Crystal & Symmetry & Case & Theory & Remark & Result & lab value \\
\hline
cubic PbTiO$_{3}$ & - & - & DFT (PBE) & - & lowest optical phonon at the zone centre (negative if imaginary) -181.3 cm⁻¹; mean electronic relative permittivity 8.534; long-wavelength refractive index (mean over directions) 2.921; birefringence (extraordinary less ordinary index) 0.000 & PbTiO3 (P4mm): electronic permittivity 7 (300 K), refractive index 2.668 (ceramic, at 633 nm) \\
YScAlN$_{3}$ & P3m1 & - & SevenNet-0+D3(BJ) (machine-learned potential) & - & lowest optical phonon at the zone centre (negative if imaginary) 151.2 cm⁻¹ & - \\
In$_{7}$AlAs$_{6}$Sb$_{2}$ & Pm & - & PET-OMat-S (machine-learned potential) & - & lowest optical phonon at the zone centre (negative if imaginary) 28.55 cm⁻¹ & - \\
InGaBSb$_{3}$ & Cm & - & MACE-MPA-0 (machine-learned potential) & - & lowest optical phonon at the zone centre (negative if imaginary) 30.99 cm⁻¹ & - \\
Sc4In3N7 & C2/m & - & SevenNet-l3i5 (machine-learned potential) & - & lowest optical phonon at the zone centre (negative if imaginary) 131.1 cm⁻¹ & - \\
C15 Be$_{2}$Ta & - & at 12 GPa & PET-OMAD-S (machine-learned potential) & - & lowest optical phonon at the zone centre (negative if imaginary) 177.2 cm⁻¹ & - \\
Sr2NBr & R-3m & on the lattice of Ba2NBr & DFT (PBEsol) & - & lowest optical phonon at the zone centre (negative if imaginary) 38.53 cm⁻¹; mean electronic relative permittivity 4.947; long-wavelength refractive index (mean over directions) 2.224 & - \\
CdIn$_{2}$Se$_{2}$Te$_{2}$ & C2 & - & DFT (PBE) & - & lowest optical phonon at the zone centre (negative if imaginary) 47.47 cm⁻¹ & - \\
Al2AsSb & P3m1 & -2% biaxial strain in the (0001) plane & PET-OMat-S (machine-learned potential) & - & lowest optical phonon at the zone centre (negative if imaginary) 33.93 cm⁻¹ & - \\
MoSTe & R3m & +2% uniaxial strain along [1-100], other dimensions held & r2SCAN+D3(BJ) & - & lowest optical phonon at the zone centre (negative if imaginary) 163.7 cm⁻¹ & - \\
Hf$_{2}$ZrS$_{6}$ & R$\bar{3}$ & +1% biaxial strain in the (0001) plane & SevenNet-0+D3(BJ) (machine-learned potential) & - & lowest optical phonon at the zone centre (negative if imaginary) 62.66 cm⁻¹ & - \\
Cu$_{2}$WS$_{4}$ & - & freestanding sheet, +2% biaxial strain in its plane & r2SCAN meta-GGA & doubtful & lowest optical phonon at the zone centre (negative if imaginary) 98.83 cm⁻¹ & - \\
TaOSe & Cmmm & - & MACE-MPA-0 (machine-learned potential) & - & lowest optical phonon at the zone centre (negative if imaginary) 34.77 cm⁻¹ & - \\
IrPd3 & P-6m2 & - & SevenNet-l3i5 (machine-learned potential) & - & lowest optical phonon at the zone centre (negative if imaginary) 33.07 cm⁻¹ & - \\
MoS$_{2}$ & - & freestanding sheet & SevenNet-l3i5 (machine-learned potential) & - & lowest optical phonon at the zone centre (negative if imaginary) 245.2 cm⁻¹ & - \\
BaLuO$_{2}$I & Cmcm & on the lattice of BaBiO2I & SevenNet-0 (machine-learned potential) & - & lowest optical phonon at the zone centre (negative if imaginary) 17.80 cm⁻¹ & - \\
CdMgSSe & P3m1 & +0.75% biaxial strain in the (0001) plane & DFT (PBE) & - & lowest optical phonon at the zone centre (negative if imaginary) 49.91 cm⁻¹; mean electronic relative permittivity 5.315; long-wavelength refractive index (mean over directions) 2.305 & - \\
WMoS$_{2}$Se$_{2}$ & P3m1 & +4.5% biaxial strain in the (0001) plane & SevenNet-l3i5+D3(BJ) (machine-learned potential) & - & lowest optical phonon at the zone centre (negative if imaginary) 18.02 cm⁻¹ & - \\
CoNi$_{3}$Ge$_{2}$Si$_{2}$ & P4mm & - & SevenNet-0 (machine-learned potential) & - & lowest optical phonon at the zone centre (negative if imaginary) -35.12 cm⁻¹ & - \\
anti-CdCl2-type Cs$_{2}$O & R$\bar{3}$m & -2.25% biaxial strain in the (0001) plane, other dimensions held & DFT (PBEsol) & - & lowest optical phonon at the zone centre (negative if imaginary) 51.41 cm⁻¹ & - \\
BiCuSeO & P4/nmm & - & DFT-LDA & - & lowest optical phonon at the zone centre (negative if imaginary) 49.53 cm⁻¹ & - \\
chalcopyrite ZnGeAs$_{2}$ & I$\bar{4}$2d & +1.5% uniaxial strain along [001], other dimensions held & DFT-LDA & - & lowest optical phonon at the zone centre (negative if imaginary) 70.25 cm⁻¹ & - \\
BaCaTi2O6 & P4mm & - & r2SCAN+rVV10 & - & lowest optical phonon at the zone centre (negative if imaginary) 65.78 cm⁻¹ & - \\
CuMgAlAs$_{2}$ & Pmmm & - & SevenNet-l3i5 (machine-learned potential) & - & lowest optical phonon at the zone centre (negative if imaginary) -36.28 cm⁻¹ & - \\